First-principles data

HfZr2Co6Sn3 [Immm] was studied in HSE06, where its total magnetic moment per atom equals 0.56 μ_B/atom.